Computed values

Q: What does r²SCAN+rVV10 give for layered hexagonal (held flat) AlN with Zn on 16.7% of the cation sites and Si on 16.7% of the cation sites (clamped to the wurtzite phase's (0001) plane at -3% biaxial strain, one quasi-random Al32Zn8Si8N48 cell)?
A: The ECN(N) is 3.3 and the average bond length of N is 1.776 Å.

Q: What does LAK ΔSCF on r²SCAN geometries give for a Ga atom (with a share of the trapped electrons; neighbours O at 1.87, 1.91 and 1.94 Å; nearest metal Ga at 2.39 Å; 4.64 Å from the defect) at interstitial H (charge -1; as a hydroxyl; nearest metals Ga at 2.3 Å, Zn at 2.5 Å, In at 2.6 Å, Ga at 3.1 Å and In at 3.1 Å) in amorphous oxide with a metal composition of In:Ga:Zn = 2:3:1 (remark: not checked against measurements; a learned potential made the glass; metals trap two of the electrons, and in HSE06 such forms are almost never as stable as charge +1; includes a lasting rearrangement of the glass; without the cell's charged background, about 0.2 eV higher per unit of positive charge)?
A: The Ga 2p XPS binding energy shift vs. the mean over Ga atoms in the defect-free film is -0.29 eV.

Task: estimate the RPBE on r²SCAN geometries result for an Sb atom occupying an Ti site in amorphous TiN (averaged over sites) (remark: not checked against measurements; a learned potential made the glass).
Answer: substitutional defect formation energy (bulk Sb and bulk Ti reservoirs) 5.03 eV

Task: estimate the r²SCAN+rVV10 result for the band of the twist of NH2 bonded to Hf and Si (mixed with the wag of NH2 bonded to Hf and Si; 2 modes per cell) at the reacting site before the step N-H* + N-HfCl3* → (N)2HfCl2* + HCl (earlier: HfCl4 binds at N-H and loses Cl as HCl) on β-Si3N4(0001) with 6.0 NH2 and 6.0 NH per nm² (1.5 nm² cell) (remark: not checked against measurements).
Answer: per-cell infrared absorption intensity for light polarized normal to the surface 14 km/mol

Q: What does r²SCAN on HSE06 geometries give for Ge on Si's site next to Zr on Si's site in alpha-quartz SiO2 (P3221) (charge -1, spin 1/2, about C1 symmetry, nucleus: O with 2 Si at 1.61 to 1.62 Å, 3.2 Å from the atom with the most spin) (remark: a lower, rearranged state exists)?
A: The eQV_zz/h at the ¹⁷O nucleus is -5.51 MHz and the Voronoi atomic spin population ρ is 0.016 electrons.

Task: estimate the RPBE at r²SCAN's lattice result for the Be–As complex (Be<sub>Ga</sub>–As<sub>N</sub>) in wurtzite GaN (charge +1, Cs symmetry, local vibrational mode: the highest of 7) (remark: the structure may be metastable in r2SCAN; the structure changed as it relaxed; may lie within the host's longitudinal optical band).
Answer: harmonic frequency ω 794 cm^-1

Q: What does HSE06 on r²SCAN+rVV10 geometries give for wurtzite-structure ZnO with 12.5% cation-site occupancy by lanthanum and 6.25% charge-compensating metal-site vacancies (zero stress, single Zn<sub>39</sub>La<sub>6</sub>O<sub>48</sub> SQS, homogeneous polarization switching via the nonpolar h-BN-like phase) (remark: not checked against measurements)?
A: The barrier height for polarization switching is 159.5 meV per formula unit.

Q: What does DD-r²SCAN give for the H–Si complex (H<sub>i</sub>–Si<sub>Al</sub>) in sapphire (Al<sub>2</sub>O<sub>3</sub>) (total magnetization (μB): 0 for q = +2, 1 for q = +1) (remark: it has rearranged away from the named sites; one charge is never the lowest (negative U); the pair isn't bound at some charges; from an extrapolated curve; such values missed their lab check)?
A: The Franck–Condon shift d<sub>FC</sub> in charge state +1, from the geometry of charge state +2 is 4.55 eV.

Q: What does HSE06 on r²SCAN geometries give for a Ga atom (bonded to 5 O at 1.82 to 2.10 Å) in amorphous Ga<sub>2</sub>O<sub>3</sub> (sample 8, generated by quenching, no defect introduced) (remark: such values missed their lab check; a learned potential made the glass)?
A: The ⁷¹Ga quadrupole coupling C_Q (eQV_zz/h) is -15.7 MHz.

Q: What does ωB97M-V/SMD//B3LYP-D4 give for OH⁻ attack on Si(OH)<sub>3</sub>-F in water leading to Si–F cleavage (4 added explicit waters, c(etchant) = 1 mol/L, along the associative path) (remark: this method missed its lab check)?
A: The activation free energy at 25 °C (largest rise from the reactants or any earlier minimum) is 45.9 kJ/mol, the log10 of the per-bond transition state theory rate in s⁻¹ at 25 °C in 1 M etchant is 4.8 and the dilute-limit log k at 25 °C (k = second-order Eyring rate constant per bond in M⁻¹ s⁻¹) is 8.9.

Q: What does r²SCAN ΔSCF on r²SCAN+rVV10 geometries give for a C atom (in C2H6Al; bonded to 3 H and Al) of reacted AlHMe2 (split into C2H6Al (on Si and Ti) and H (on Si and Ti)) on pristine (001) facet of C54-type TiSi<sub>2</sub> (coverage 0.64 × 10¹⁴ cm⁻²) (remark: not checked against measurements; the thin slab distorts; the surface is metastable, as it has a lower form; other products may be lower)?
A: The core-level C 1s binding-energy shift (relative to C bonded to 3 H and Al in gaseous AlHMe2, after adding the adsorbate-free surface's work function) is -1.74 eV, the initial-state part of the C 1s shift (relative to C bonded to 3 H and Al in gaseous AlHMe2, after adding the adsorbate-free surface's work function) is 0.79 eV and the final-state (screening) part of the C 1s shift (relative to C bonded to 3 H and Al in gaseous AlHMe2, after adding the adsorbate-free surface's work function) is -2.53 eV.

Q: What does RPBE//rev-vdW-DF2 give for CH<sub>2</sub>CHCH* → C<sub>2</sub>H<sub>2</sub>* + CH<sub>2</sub>* on Co/Si-terminated CoSi<sub>2</sub>(110) (remark: not checked against measurements)?
A: The ΔE of reaction with adsorbates at infinite separation is 0.04 eV.

Q: What does r²SCAN give for an H atom (of a hydroxyl; nearest O at 1.002 and 1.54 Å; its O has Ga at 1.94 Å (which has 6 O), In at 2.09 Å (4 O)) at interstitial H (charge -1; as a hydroxyl; nearest metals Ga at 2.3 Å, In at 2.6 Å, In at 2.7 Å, Ga at 2.7 Å and Ga at 2.7 Å) in amorphous InGaO_x (In/Ga = 1/1) (remark: such values missed their lab check, which had only other elements; a learned potential made the glass; metals trap two of the electrons, and in HSE06 such forms are almost never as stable as charge +1; includes a lasting rearrangement of the glass)?
A: The ²H C_Q is 0.182 MHz and the electric-field-gradient (EFG) asymmetry η is 0.16.

Q: What does RPBE//rev-vdW-DF2 give for the reaction Ni(CH2CHCH2)Cp(g) + 3 SiH3N(CH3)2(g) → NiSi2(s) + CpH(g) + SiH3CH2CHCH2(g) + 3 HN(CH3)2(g) + H2(g) (remark: this method missed its lab check, putting depositions too far uphill)?
A: The reaction energy without zero-point or thermal corrections is -1.53 eV, the Gibbs free energy of reaction at 200 °C and 1 bar partial pressure of each gas is -2.51 eV, the Gibbs free energy of reaction at 300 °C and 1 bar partial pressure of each gas is -2.76 eV and the Gibbs free energy of reaction at 400 °C and 1 bar partial pressure of each gas is -3.00 eV.

Q: What does rev-vdW-DF2 give for the band of the symmetric Co-N stretch of NH bonded to C and two Co (mixed with the motion of the slab's own bonds; one mode per cell) at the reacting site after the step aniline → NHPh* + H* (aniline dissociates at a bond to H) on bare cobalt (0001) substrate (simulation cell of 0.8 nm²) (remark: such values missed their lab check in r2SCAN+rVV10; the product may have lower forms)?
A: The harmonic frequency ω is 334 cm^-1.

Task: estimate the HSE06 on r²SCAN geometries result for InN (P63mc) (wurtzite structure, in tension along [0001], other stresses relaxed) (remark: on a coarse k-mesh that may miss the band edges).
Answer: band gap at the r2SCAN maximum stress 0.00 eV

Q: What does transition-state theory with Eckart tunneling on ωB97M-V//ωB97X-D3(BJ) give for the gas-phase oxidative-addition pathway from NiCl<sub>2</sub> + SiHCl<sub>3</sub> to NiH(SiCl<sub>3</sub>)Cl<sub>2</sub> (remark: this method missed its lab check on rates; in ωB97M-V at 300 °C it's limited by the product's own Gibbs energy, so only an upper bound; a species has a lower, rearranged form; a species has a lower isomer; part of the path wasn't followed, so the barrier may be higher; needs a change of spin, so may be far slower; a far lower saddle may exist; may be far slower at low pressure; a species is a high-lying quintet, not what would really form)?
A: The log10 of the triplet-channel high-pressure limiting rate coefficient in cm³ molecule⁻¹ s⁻¹ at 100 °C is -61.1, the log10 of the triplet-channel high-pressure limiting rate coefficient in cm³ molecule⁻¹ s⁻¹ at 200 °C is -50.7, the log10 of the triplet-channel high-pressure limiting rate coefficient in cm³ molecule⁻¹ s⁻¹ at 300 °C is -43.8 and the log10 of the triplet-channel high-pressure limiting rate coefficient in cm³ molecule⁻¹ s⁻¹ at 400 °C is -39.0.

Task: estimate the HSE06 on r²SCAN geometries result for an In atom (bonded to 6 O; 3.88 Å from the defect) at an O vacancy with one H 2.3 Å away (charge -1; as H on metal; the missing O was bonded to 2 In and 2 Ga; the metals nearest to the vacant site are In at 1.8 Å, Ga at 2.2 Å, In at 2.4 Å, Ga at 2.4 Å and In at 2.8 Å) in amorphous oxide with a metal composition of In:Ga:Zn = 3:2:1 (remark: such values missed their lab check, which had only other elements; a learned potential made the glass; metals trap two of the electrons, and in HSE06 such forms are almost never as stable as charge +1).
Answer: quadrupole coupling constant C_Q of ¹¹⁵In 262 MHz

Q: What does binary-encounter-Bethe (BEB) theory on G0W0 levels//ωB97X-D3(BJ) give for gaseous SbH2Ph (name: dihydrido(phenyl)antimony) (remark: not checked against measurements)?
A: The electron impact energy at maximum σ<sub>ion</sub> is 66 eV.

Q: What does PBEsol ΔSCF on r²SCAN+rVV10 geometries give for a Cl atom (bonded to Al, and to Mo of the surface) of intact adsorbed AlMeCl2 on bare Mo(110) slab (coverage 0.89 × 10¹⁴ cm⁻²) (remark: not checked against measurements; at best metastable, as a reacted form is lower)?
A: The core-level Cl 2p3/2 binding-energy shift (relative to Cl bonded to Al in gaseous AlMeCl2, after adding the adsorbate-free surface's work function) is -2.22 eV.

Task: estimate the PBEsol on HSE06 geometries result for the Si–Si complex (Si<sub>Hf</sub>–Si<sub>Hf</sub>) in monoclinic HfO<sub>2</sub> (charge +1, spin 1/2, about C1 symmetry, nucleus: Si with 5 O at 1.70 to 1.89 Å, part of the defect, 1.75 Å from the atom with the most spin).
Answer: Voronoi atomic spin population ρ -0.004 electrons

Task: estimate the r²SCAN molecular dynamics result for one impact of a neutral 5 eV F atom on bare TiN(100) (incident along the normal, aimed at a point 0.1 Å from the highest Ti atom, on a line that passes 0.10 Å from Ti 0.2 Å below the top and 0.10 Å from N 2.2 Å below the top, slab at 0 K, at the moment of the greatest force on the projectile) (remark: the total energy wasn't well conserved; one trajectory, not a mean).
Answer: E<sub>kin</sub>,proj 0.39 eV

Task: estimate the rev-vdW-DF2 result for the reaction HCl* → Cl* + H* on Ru/Si-terminated CsCl-type RuSi(110) precovered with 3.1 Cl per nm² (A = 0.97 nm²) (remark: not checked against measurements; an adsorbed state may be short-lived).
Answer: ΔE of reaction with adsorbates at infinite separation -0.95 eV

Task: estimate the B3LYP-D4/C-PCM result for the second transition state in the aqueous cleavage of the Si-Si bond of SiF<sub>3</sub>-SiH(SiH<sub>3</sub>)<sub>2</sub> (a cluster model of silicon) by OH⁻ (3 further explicit waters, etchant at 1 mol/L, associative path; at this point: Si-Si breaks).
Answer: Si–Si(leaving group) distance 3.212 Å and modulus of the imaginary frequency ω<sub>i</sub> 79 cm^-1

Task: estimate the rev-vdW-DF2 result for SiH<sub>3</sub>CH<sub>3</sub>* dissociation into SiH<sub>2</sub>CH<sub>3</sub>* and H* on the Si-terminated (112) surface of tetragonal MoSi<sub>2</sub> with 12.1 preadsorbed O atoms per nm² (A = 1.24 nm²) (remark: this method missed its lab check on clean surfaces' barriers; the layer has a lower arrangement that the search missed; the surface itself rearranges; may include a further rebuilding of the surface).
Answer: E<sub>TS</sub> − E(gas-phase reactant) 0.78 eV

Task: estimate the RPBE on r²SCAN geometries result for Re diffusion via vacancies in Pd<sub>2</sub>Si (P-62m) (substituting for Pd, as a complex with a vacant Pd site) (remark: the same calculation in r2SCAN missed its lab check).
Answer: activation energy of diffusion at a fixed vacancy concentration 1.19 eV

Q: What does HSE give for N_O with added H near the a-HfO<sub>2</sub>/a-InGaZn<sub>4</sub>O<sub>7</sub> interface (depth in a-InGaZn<sub>4</sub>O<sub>7</sub> = 2.7 Å, relative to interface 1) (remark: one site in one model; includes a wider rearrangement of the stack; an unsure charge correction; its depth differs with its charge; the passivant doesn't stay bonded at the defect; not checked against measurements)?
A: The hydrogen binding energy with respect to interstitial H 5.8 Å into amorphous InGaZn<sub>4</sub>O<sub>7</sub> (positive = bound), Fermi level at the valence-band maximum of amorphous InGaZn<sub>4</sub>O<sub>7</sub> is 0.09 eV and the binding energy (positive if bound) relative to interstitial H 5.8 Å into the amorphous InGaZn<sub>4</sub>O<sub>7</sub>, Fermi level at mid-gap of amorphous InGaZn<sub>4</sub>O<sub>7</sub> is 0.78 eV.

Q: What does r²SCAN + Kubo-Greenwood on PBEsol geometries give for random substitution of nickel by palladium in AlNi (Pm-3m) (Ni-site fraction 50%, overall site fraction 25.0/100, no phonons, direction-averaged)?
A: The electrical resistivity in the T → 0 limit is 3.7 micro-ohm cm and the residual resistivity per unit defect concentration is 0.15 μΩ cm per % of sites.

Q: What does r²SCAN+rVV10 give for polar orthorhombic (Pca21) HfO<sub>2</sub> with Ba on 6.25% of the cation sites and compensating vacancies on 3.12% of the O sites ((001) layer, +2% biaxial strain, one quasi-random Hf<sub>30</sub>Ba<sub>2</sub>O<sub>62</sub> structure, lowest polarization-inversion path found with no constraint on the path, 32 formula units) (remark: not checked against measurements)?
A: The barrier height for polarization switching is 31.6 meV per formula unit.

Q: What does r²SCAN+rVV10 give for a capacitor at V = 0 (film: wurtzite ZnO (0001), both electrodes: ZrN (111) with N termination) (8-cation-layer film, NaCl-type ZrN coherently strained to it, single domain, atomically abrupt interfaces, polarization pointing from layer 1 to the last layer) (remark: not checked against measurements)?
A: The DOS at the Fermi level in cation layer 7 is 0.0011 per eV per cation and the DOS at the Fermi level in cation layer 8 is 0.011 per eV per cation.

Q: What does DD-PBE0 on HSE06 geometries give for a Ge substitutional on La in A-La<sub>2</sub>O<sub>3</sub> (charge 0, spin 1/2, about C3v symmetry, nucleus: O with 1 Ge at 1.93 Å and 3 La at 2.51 to 2.56 Å, 1.93 Å from the atom with the most spin, mean of 3 alike) (remark: this charge is never the stable one)?
A: The ¹⁷O isotropic hyperfine coupling constant is -100 MHz, the A<sub>dip</sub>(¹⁷O) (A∥ = A<sub>iso</sub> + 2A_dip) is -20.2 MHz, the eQV_zz/h at the ¹⁷O nucleus is -4.62 MHz and the Voronoi atomic spin population ρ is 0.139 electrons.

Q: What does rev-vdW-DF2//r²SCAN+rVV10 give for the reaction N2H4 → NH2* + NH2* (dissociative adsorption) on clean (111) surface of Cu (surface supercell of 0.88 nm²) (remark: r2SCAN+rVV10 missed its lab check on barriers)?
A: The E<sub>a</sub> (relative to the adsorbed state) is 0.82 eV, the ΔE<sub>TS</sub> with reactants at infinite separation as reference is 0.07 eV, the reverse activation barrier E<sub>a</sub>(rev) is 1.70 eV and the energetic span δE, max(E<sub>j</sub> − E<sub>i</sub>) with state j after state i is 0.82 eV.